Simulation summary

Task: estimate the r²SCAN result for ScPdIn2 (space group Cmcm).
Answer: elastic modulus c11 139 GPa, elastic modulus c12 65.1 GPa, elastic modulus c13 95.5 GPa, elastic modulus c22 153 GPa, elastic modulus c23 73.3 GPa and elastic modulus c33 118 GPa

Q: What does r²SCAN give for ZrIn5 (space group Cm) (remark: elastically unstable)?
A: The elastic modulus c44 is -15.6 GPa, the elastic modulus c55 is 17.7 GPa, the elastic modulus c66 is 16.5 GPa, the elastic modulus c15 is -3.6 GPa, the elastic modulus c25 is 1.3 GPa and the elastic modulus c35 is -3.5 GPa.